FeMnBaF₇ (space group Cc, no. 9) by r2SCAN+U -> highest spin moment in any atom-centred sphere 4.20 μB, energy change from the most favourable altermagnetic order to the most favourable competing order -2.0 meV per magnetic atom
Cs3Cd2MnBr9 (space group P-3m1) by r2SCAN+U+rVV10 -> highest spin moment in any atom-centred sphere 4.54 μB